Q: What does PBEsol+SOC give for UFe2Ge2 in I4/mmm?
A: The average DOS within approximately ±0.2 eV of the Fermi level is 1.200 states/eV per atom, the largest atomic spin magnetic moment is 1.129 μ_B and the max. abs. orbital moment on a single atom is 1.586 μ_B.

Q: What does GGA-PBEsol give for monoclinic strontium superoxide (SrO<sub>4</sub>) in C2/c (+2.4% shear deformation between [100] and [010])?
A: The average DOS within approximately ±0.2 eV of the Fermi level is 1.056 states/eV per atom, the strain energy is 0.392 meV atom⁻¹ and the τ is 0.457 GPa.